Crystal  System  Functional  Remark  Transition level above valence band of amorphous In2O3 (+4/+3) [eV]  Transition level above valence band of amorphous In2O3 (+3/+2) [eV]  Transition level above valence band of amorphous In2O3 (+2/+1) [eV]  Transition level above valence band of amorphous In2O3 (+1/0) [eV]  Transition level above valence band of amorphous In2O3 (0/-1) [eV]
oxygen vacancy with incorporated nitrogen near the interface between amorphous HfO2 and the amorphous In2O3 beneath it  d_int = 2.4 Å (in a-In2O3, from interface #1)  TASK  one site in one model; a metastable level in HSE06; the glass itself may hold the carrier; includes a wider rearrangement of the stack; the same calculation in HSE06 missed its lab check  1.37  0.98  1.42  1.06  1.29